First-principles data

Within r2SCAN+rVV10, ScGe$_{2}$BiTe$_{5}$ in No. 156 is found to have an average electron effective mass of 0.27 m₀.
Al$_{2}$NP in No. 160 (biaxial ε$_{∥}$ = +0.8%, (10$\bar{1}$0) plane) was studied in HSE06+D3(BJ), where its computed minimum direct band gap equals 0.174 eV.
Hf4CuAu3Ge8 in I-42m was studied in r2SCAN, where its density equals 11.66 g cm⁻³, its mean nearest-neighbour distance equals 2.711 Å, its unit-cell parameter a equals 5.449 Å, its lattice constant c equals 18.70 Å and its average distance from the Au site to its 8 nearest neighbors equals 2.715 Å.
Within BEEF-vdW, TaMnNi$_{2}$ in No. 139 is found to have a computed VBM–CBM gap of 0.00 eV.
Within MACE-MPA-0 (machine-learned potential), Au$_{7}$Ag$_{2}$ in No. 162 is found to have a formation enthalpy of -0.03 eV/atom.
BaSn2Te3 in P-3m1 (P3m1 order with 33% unlike pairs) was studied in PBEsol, where its hole eff. mass (directional harmonic avg.) equals 0.202 m₀ and its energy per atom referenced to the P$\bar{3}$m1-ordered phase with 33% unlike pairs equals -1.873 meV/atom.
Ag$_{2}$CdSnS$_{4}$ in No. 40 was studied in HSE06, where its computed minimum direct band gap equals 1.107 eV.
BaSc$_{2}$HfO$_{6}$ in No. 123 (constrained to the BaAl$_{2}$HfO$_{6}$ lattice) was studied in r2SCAN, where its average electron effective mass equals 0.51 m₀.
Within HSE06, NaO$_{2}$Br in No. 15 is found to have an average electron effective mass of 0.72 m₀.
BeCdZn$_{2}$TeSe$_{3}$ in No. 6 was studied in HSE06, where its average volume per atom equals 24.3 Å^3/atom.
Within PBEsol, Ni$_{3}$Sn in No. 139 is found to have a DOS near E$_{F}$ (about ±0.2 eV) of 0.641 states/eV per atom, a ⟨v$_{F}$⟩ of 3.951 10⁵ m/s, a Hill shear modulus of 69.91 GPa, a polycrystalline Young's modulus (Hill) of 186.8 GPa, an elastic modulus C$_{11}$ of 262.1 GPa and an elastic modulus C$_{12}$ of 139.6 GPa.
Sn$_{4}$Se$_{3}$Te in No. 65 (biaxial ε$_{∥}$ = -1.2%, (010) plane) was studied in r2SCAN, where its unit-cell parameter a equals 8.532 Å, its b equals 12.23 Å, its lattice constant c equals 4.266 Å, its density equals 6.260 g cm⁻³, its mean nearest-neighbour distance equals 2.995 Å and its shortest bond length from Se to its first coordination sphere equals 2.948 Å.
Within rev-vdW-DF2, AsS$_{2}$ in No. 5 (remark: doubtful: it relaxed to a cell whose proportions differ from the given one's by over 8%) is found to have a formation enthalpy of -0.21 eV/atom.
Within PBEsol, MgNi$_{2}$Si$_{2}$ in No. 63 is found to have an average volume per atom of 13.9 Å^3/atom.
Al8P7As in Fmm2 (on the lattice of Ga8P7As) was studied in r2SCAN, where its mean nearest-neighbour distance equals 2.363 Å and its average distance from the Al site to its 4 nearest neighbors equals 2.371 Å.
Cd$_{2}$Zn$_{4}$S$_{2}$TeSe$_{3}$ in No. 8 (uniaxially strained by +1% along [001]) was studied in HSE06, where its unit-cell parameter a equals 21.45 Å, its b equals 4.112 Å, its lattice constant c equals 7.217 Å, its density equals 5.079 g cm⁻³, its mean nearest-neighbour distance equals 2.450 Å and its shortest bond length from Se to its first coordination sphere equals 2.457 Å.